| Crystal | Symmetry | Method | Electronic density of states near the Fermi level (within about 0.2 eV) [states/eV per atom] | Spin polarization near the Fermi level [%] | Maximum site-projected spin moment [μ_B] |
|---|---|---|---|---|---|
| Ba<sub>2</sub>Cu<sub>2</sub>MnO<sub>2</sub>Se<sub>2</sub> | I4/mmm | AM05 | 0.355 | -81.89 | 3.392 |